Calculated properties

## rearranged form of bare β-Ga2O3(010), then modified (O replaced by 2 Cl: 2.9 per nm²), recoil ejection of Cl from the surface, momentum imparted along the outward normal to the topmost atom, Cl, held to the surface by 1 Cl-Ga bond, 1.37 nm² surface cell at 0 K
r2SCAN molecular dynamics results
remark: not checked against measurements
outward kinetic energy left to the Cl once it has escaped (estimated after a recoil of 5.041 eV): 0.11 eV
outward kinetic energy left to the Cl once it has escaped (estimated after a recoil of 5.978 eV): 1.31 eV